Compound & Symmetry & Case & Method & Remark & Result & experiment \\
\hline
Ni2P & P-62m & (10-10) surface, 10.1 Å film & LDA & - & density of states within about 0.2 eV of the Fermi level 0.561 states/eV per atom & - \\
intermetallic Fe2CoPd & P4/mmm, No. 123 & - & LDA & - & density of states within about 0.2 eV of the Fermi level 0.833 states/eV per atom; mean Fermi velocity 2.950 10⁵ m/s; spin polarisation near the Fermi level -60.26 %; largest spin moment on one atom 2.738 μB & - \\
Y2ScAl2InN6 & C2/m & - & LDA & doubtful: it includes the strain energy of another functional's geometry & energy of mixing from Y2Sc3InN6 and Y2Al3InN6 in the C2/m structure 53.26 meV/atom & - \\
magnesium cadmium zinc oxide Mg2CdZn3O6 & P3m1, No. 156 & neutral oxygen monovacancy (site 2 of 6), 48-atom cell, from the pure elements & r²SCAN & - & formation energy 4.47 eV & - \\
Si4Sn3Ge & P-43m, No. 215 & - & PBEsol & - & bulk modulus 65 GPa & - \\
Ga2Al3AsSb4 & Cm, No. 8 & neutral aluminum monovacancy (site 1 of 3), 30-atom cell, from the pure elements & PBEsol & doubtful & formation energy 2.09 eV & - \\
intermetallic IrCo2 & P-3m1, No. 164 & nickel at the iridium position, under -0.8% of biaxial strain in the (0001) plane, 12.5% Ni & PBEsol & - & lattice constant a 2.589 Å; lattice constant c 12.14 Å; mean distance from the doped site to its 12 nearest neighbours 2.605 Å; change in volume per atom -0.444 % & - \\
Co2AlPb2 & P-3m1 & (10-10) surface, 10.4 Å film & LDA & - & work function 4.15 eV & - \\
HfZrCN & P21/m & (010) surface, 9.7 Å film & SevenNet-0 (machine-learned potential) & - & surface energy 2.53 J/m2 & - \\
MgSiN2 & P3m1, No. 156 & - & PBEsol & - & volume 10.9 Å³/atom & - \\
Ga2PSb & R3m, No. 160 & (11-20)-oriented surface, 6.2 Å film & vdW-DF & doubtful: it includes the strain energy of another functional's geometry & surface energy 0.51 J/m2 & - \\
zincblende MgTe & - & (110)-oriented surface, 16.1 Å film & HSE06 & - & electron affinity 3.17 eV & - \\
intermetallic SrCaMg4 & P63mc, No. 186 & (10-10)-oriented surface, 5.5 Å film & PBEsol & - & surface energy 0.63 J/m2 & - \\
titanium aluminum carbide TiAlC2 & R-3m, No. 166 & (10-10)-oriented surface, 3.6 Å film & LDA & - & work function 4.23 eV & - \\
hexagonal ZnS & - & (10-10)-oriented surface, 13.1 Å film & SCAN & - & theoretical smallest direct gap 2.747 eV & bulk ZnS (2H, P63mc): band gap = 3.91 eV (2 K, gap at Gamma) \\
iron nickel arsenide FeNiAs4 & R-3m, No. 166 & phosphorus at the arsenic position (4-fold site), 1 in 16 & PBEsol & - & lattice constant a 4.082 Å; lattice constant c 19.28 Å; mean distance from the doped site to its 4 nearest neighbours 2.391 Å; change in volume per atom -0.989 % & - \\
Cd3SSeTe & Imm2, No. 44 & (010)-oriented surface, 6.6 Å film & PBE & - & surface energy 0.27 J/m2 & - \\
BN & P-6m2 & neutral N vacancy (site 2 of 2), 48-atom cell, B-rich & LDA & doubtful: it includes the strain energy of another functional's geometry & formation energy 5.39 eV & - \\
iridium tungsten oxide IrWO5 & Amm2, No. 38 & neutral oxygen monovacancy (next to 2 Ir and 1 W), 28-atom cell & r²SCAN & - & mean outward shift of the defect site's first shell of neighbours -0.172 Å; largest shift of a host atom 0.259 Å & - \\
magnesium zinc oxide MgZn2O3 & P3m1, No. 156 & (11-20)-oriented surface, 9.6 Å film & LDA & - & ionization energy 5.90 eV & - \\
Al2S3 & R-3c & (0001) surface, 10.9 Å film & r²SCAN & doubtful: it includes the strain energy of another functional's geometry & surface energy 0.26 J/m2 & - \\
Hf2ZrS4Te2 & C2/m & - & r²SCAN & - & theoretical band gap 0.61 eV & - \\
intermetallic CoCu & P-6m2, No. 187 & (11-20)-oriented surface, 7.4 Å film & PBEsol & - & net magnetic moment 0.82 μB/atom & - \\
intermetallic AuIn4 & Ccce, No. 68 & (110)-oriented surface, 5.7 Å film & PBE & - & theoretical band gap 0.00 eV & - \\
In3GaTe2Se2 & C2, No. 5 & - & r²SCAN & - & mean electron effective mass 0.51 m_e & - \\
zirconium tantalum carbide ZrTaC2 & P4/mmm, No. 123 & neutral tantalum antisite on the zirconium site, 32-atom cell & PBE & - & mean outward shift of the defect site's first shell of neighbours -0.045 Å; largest shift of a host atom 0.048 Å & - \\
PdZnAl4 & R-3m & Ga substituting for Zn, 1 in 4 & PBEsol & - & lattice constant a 4.169 Å; lattice constant c 20.63 Å; mean distance from the doped site to its 8 nearest neighbours 2.635 Å; change in volume per atom 0.795 % & - \\
TaWN2 & Pmm2 & Sb substituting for Ta, 1 in 8 & r²SCAN & doubtful: it includes the strain energy of another functional's geometry & substitution energy 5.58 eV & - \\
zinc-blende GaAs & - & (110)-oriented surface, 4.0 Å film & PET-OMat-S (machine-learned potential) & - & surface energy 0.44 J/m2 & surface energy = 0.87 J/m² ((110) face, fracture energy, fracture experiments) \\
chromium fluoride CrF2 & P21/c, No. 14 & (010)-oriented surface, 11.6 Å film & PBE+U & - & electron affinity 4.05 eV & - \\
ruthenium oxide RuO2 & P42/mnm, No. 136 & fluorine at the oxygen position, 1 in 16 & SevenNet-l3i5 (machine-learned potential) & - & substitution energy -0.73 eV & - \\
copper indium gallium oxide Cu2InGaO4 & P-3m1, No. 164 & (11-20)-oriented surface, 4.7 Å film & PBEsol & - & surface energy 0.95 J/m2 & - \\